Computed values

[GGA-PBEsol] InGa3N4 in P3m1, Sn substituting for Ga (site 3 of 3), 1 in 12: substitutional energy = 2.00 eV
[GGA-PBEsol] Cd4MnTe5 in I-4: unit-cell parameter a = 10.17 Å, unit cell dimension c = 6.434 Å
[MACE-MPA-0 (machine-learned potential)] zinc oxide (ZnO), neutral O self-interstitial, 36-atom supercell, O-rich conditions: formation energy E_f = 1.67 eV
[GGA-PBEsol] CuPt-ordered In0.5Ga0.5P in R3m, (11-20) surface plane, 8.0 Å thin film: CBM depth below vacuum = 4.06 eV
[GGA-PBEsol] ordered Ta0.5Nb0.5N in Imm2, (100) surface plane, 5.9 Å thin film: γ_surf = 3.27 J m-2
[r²SCAN+D3(BJ)-ATM] gadolinium oxide (Gd2O3), (0001) thin film, around 12 Å in thickness: net spin moment = 2.80 Bohr magnetons per atom
[DFT-LDA] D03-ordered AlFe3, (110) surface plane, 6.1 Å thin film: net spin moment = 1.66 Bohr magnetons per atom
[optB88-vdW] MoGeSi in I4mm, (110) surface plane, 4.6 Å thin film: vacuum work function = 4.52 eV